We ran r²SCAN+rVV10 on a sheet of trigonal MnS2O6F2 in #147 (thickness 1 layer) and found that its VBM depth below vacuum is 6.49 eV.